Simulation summary

Compound  Space group  Theory  Result
ZnBe4O5  I-4  r2SCAN  G 124.3 GPa; elastic modulus 310 GPa
Al2Eu3P4  C2/c  r2SCAN  net magnetic moment μ 2.3 μB per atom
Sc2Gd4O9  C2/m  r2SCAN  volume per atom 13 Å³ per atom
NiCoMnSb  F-43m  r2SCAN  net magnetic moment μ 1.5 μB per atom